crystal, system, theory, remark, polarization reversal barrier [meV per formula unit], "energy of the switched state relative to the initial state, with the dopant sites unchanged [meV per formula unit]", switched charge density along c divided by two (Ps) [μC/cm2]
"ZrO2 (polar orthorhombic, No. 29) doped with Y and Nb on 6.25% and 6.25% of the cation sites respectively", "(001) layer under equibiaxial strain of 0%, one Zr28Y2Nb2O64 special quasi-random cell, domain-wall-free switching through Pbcm with oxygen displaced across the cation layers", DFT-PBEsol, not checked against measurements, 130.6, 0.3, 66.6